Simulation summary

## free-standing Hf$_{0.5}$Zr$_{0.5}$O$_{2}$ slab (parent phase: monoclinic P21/c, orientation: (110), cation layers: 8), Hf and Zr in alternate planes, with 1 H2O taken up on each face per 38 Å² cell
r2SCAN+rVV10 results
remark: not checked against measurements; sensitive to the arrangement of H; the k-mesh can miss a band edge
E$_{vac}$ − E$_{VBM}$ at the surface with the higher E$_{vac}$: 6.80 eV
ionisation energy I measured to the lower of the slab's two vacuum levels: 6.71 eV
χ (face with higher E$_{vac}$): 2.51 eV
electron affinity (E$_{vac}$ − E$_{C}$), lower-E$_{vac}$ surface: 2.41 eV
calculated E$_{gap}$ (counting any surface states): 4.3 eV

## t-HfO$_{2}$ (100) slab in vacuum (P42/nmc, 8 cation layers), indexed on a 3.6 × 3.6 × 5.2 Å cell, bare
r2SCAN+rVV10 results
remark: not checked against measurements; the film left that phase as it relaxed, and what it became depends on the search; the k-mesh can miss a band edge
ionisation energy (mean of both faces): 5.95 eV
χ (mean of both faces): 1.68 eV
calculated E$_{gap}$ (counting any surface states): 4.3 eV

## unsupported (111) nanosheet comprising 8 cationic layers of c-ZrO$_{2}$ (Fm-3m), bare, held to its symmetry
one-shot HSE06 on r2SCAN+rVV10 orbitals and geometries results
remark: not checked against measurements; keeps its phase only while its symmetry is held; the k-mesh can miss a band edge
ionisation energy (mean of both faces): 7.90 eV
χ (mean of both faces): 2.74 eV
calculated E$_{gap}$ (counting any surface states): 5.2 eV